Calculated properties

Within r2SCAN meta-GGA, W2Nb in Cmcm (+2.4% biaxial strain in the (100) plane, other dimensions held) is found to have a lowest optical phonon at the zone centre (negative if imaginary) of 116.5 cm⁻¹.
Within BEEF-vdW, LaGdCo6B4 in P6/mmm is found to have a density of states within about 0.4 eV of the Fermi level of 0.634 states/eV per atom, a spin polarisation near the Fermi level of 1.42 % and a largest spin moment on one atom of 6.754 μB.
tetragonal VIr (sheared by +5.4% between the [110] and [001] axes) was studied in optB88-vdW, where its lowest optical phonon at the zone centre (negative if imaginary) equals 142.7 cm⁻¹.
Within MACE-MPA-0 (machine-learned potential), La3YSc4S12 in Pm is found to have a shear modulus (Hill average) of 33.75 GPa, a Young's modulus (Hill average) of 87.79 GPa, a Poisson's ratio (Hill average) of 0.301, a longitudinal speed of sound in a polycrystal of 5.471 km/s, a transverse speed of sound in a polycrystal of 2.922 km/s and an elastic Debye temperature of 344.3 K.
ZrNb3C4 in Pm-3m was studied in HSE06 hybrid DFT, where its computed band gap equals 0.00 eV.
Within r2SCAN+rVV10, VPd2Al in Fm-3m (in the VNi2Al lattice) is found to have a net magnetic moment of 0.54 μB per atom.
Ba4CoCuAg2N2 in I4/mmm was studied in GGA-PBEsol, where its bulk modulus equals 58 GPa.
Within mBJ, Sr6SnO8 in Fm-3m is found to have a computed band gap of 4.84 eV.
La6As3PSe2 in C2 was studied in SevenNet-0 (machine-learned potential), where its formation energy equals -1.78 eV per atom.
Within GGA-PBEsol, Ti4CN2 in I-4m2 is found to have a resistivity at 300 K of 38.4 μΩ cm.
Within OFR2, BaBO3 in P1 is found to have a computed smallest direct gap of 3.959 eV.
Ag10InSn in C2/m (biaxial ε∥ = -3%, (001) plane) was studied in PET-OMat-S (machine-learned potential), where its volume equals 18.5 Å³ per atom.